First-principles data

We ran r2SCAN on Ca5Si4 (C2/m) and found that its σ_abs/V for a small spherical nanoparticle in water at λ = 400–700 nm is 11 μm²/μm³ and its σ_abs/V for a small spherical nanoparticle in water at λ = 700–1350 nm is 4.5 μm²/μm³.
We ran r2SCAN on MgAgAu4Zn2 (R-3m) and found that its σ_abs/V for a small spherical nanoparticle in water at λ = 400–700 nm is 16 μm²/μm³ and its σ_abs/V for a small spherical nanoparticle in water at λ = 700–1350 nm is 1.7 μm²/μm³.
When Au2Zn (P63/mmc) is calculated with r2SCAN, the σ_abs/V for a small spherical nanoparticle in water at λ = 400–700 nm is 25 μm²/μm³ and the σ_abs/V for a small spherical nanoparticle in water at λ = 700–1350 nm is 2.5 μm²/μm³.
We ran r2SCAN on TaNbCrFe (F-43m) and found that its σ_abs/V for a small spherical nanoparticle in water at λ = 400–700 nm is 8.6 μm²/μm³ and its σ_abs/V for a small spherical nanoparticle in water at λ = 700–1350 nm is 3.1 μm²/μm³.
When YZr2N3 (P-3m1) is calculated with r2SCAN, the σ_abs/V for a small spherical nanoparticle in water at λ = 400–700 nm is 52 μm²/μm³ and the σ_abs/V for a small spherical nanoparticle in water at λ = 700–1350 nm is 2.2 μm²/μm³.
When CrPt6Al (P4/mmm) is calculated with r2SCAN, the σ_abs/V for a small spherical nanoparticle in water at λ = 400–700 nm is 11 μm²/μm³ and the σ_abs/V for a small spherical nanoparticle in water at λ = 700–1350 nm is 4.3 μm²/μm³.
We ran r2SCAN on MgRu2Al3 (P4/mmm) and found that its σ_abs/V for a small spherical nanoparticle in water at λ = 400–700 nm is 12 μm²/μm³ and its σ_abs/V for a small spherical nanoparticle in water at λ = 700–1350 nm is 6.3 μm²/μm³.
When Heusler Ru2TiGa is calculated with r2SCAN, the σ_abs/V for a small spherical nanoparticle in water at λ = 400–700 nm is 6.4 μm²/μm³ and the σ_abs/V for a small spherical nanoparticle in water at λ = 700–1350 nm is 5.7 μm²/μm³.
When Ag2AuSbTe4 (P2/m) is calculated with r2SCAN+rVV10, the σ_abs/V for a small spherical nanoparticle in water at λ = 400–700 nm is 13 μm²/μm³ and the σ_abs/V for a small spherical nanoparticle in water at λ = 700–1350 nm is 4.2 μm²/μm³.
When Ag3Hf3S8 (R-3m) is calculated with r2SCAN, the σ_abs/V for a small spherical nanoparticle in water at λ = 400–700 nm is 7.3 μm²/μm³ and the σ_abs/V for a small spherical nanoparticle in water at λ = 700–1350 nm is 3.2 μm²/μm³.
We ran r2SCAN on SrLa2Pt9 (R-3m) and found that its σ_abs/V for a small spherical nanoparticle in water at λ = 400–700 nm is 15 μm²/μm³ and its σ_abs/V for a small spherical nanoparticle in water at λ = 700–1350 nm is 4.6 μm²/μm³.
We ran r2SCAN on Y2Ru2Ga2C (C2/m) and found that its σ_abs/V for a small spherical nanoparticle in water at λ = 400–700 nm is 16 μm²/μm³ and its σ_abs/V for a small spherical nanoparticle in water at λ = 700–1350 nm is 5.7 μm²/μm³.
When K3Cd4F12 (Im-3) is calculated with r2SCAN, the σ_abs/V for a small spherical nanoparticle in water at λ = 400–700 nm is 1.4 μm²/μm³ and the σ_abs/V for a small spherical nanoparticle in water at λ = 700–1350 nm is 5.6 μm²/μm³.
We ran r2SCAN+rVV10 on Y4BiPTe2 (P2/m) and found that its σ_abs/V for a small spherical nanoparticle in water at λ = 400–700 nm is 12 μm²/μm³ and its σ_abs/V for a small spherical nanoparticle in water at λ = 700–1350 nm is 12 μm²/μm³.
When Mg2Rh5PdB2 (P4/mbm) is calculated with r2SCAN, the σ_abs/V for a small spherical nanoparticle in water at λ = 400–700 nm is 18 μm²/μm³ and the σ_abs/V for a small spherical nanoparticle in water at λ = 700–1350 nm is 3.9 μm²/μm³.
We ran r2SCAN on Zr4AlPN2 (P-6m2) and found that its σ_abs/V for a small spherical nanoparticle in water at λ = 400–700 nm is 13 μm²/μm³ and its σ_abs/V for a small spherical nanoparticle in water at λ = 700–1350 nm is 4.8 μm²/μm³.